DFT results

At the r²SCAN+U level, BiNiO3 (R3c) shows a calculated least direct gap of 0.40 eV.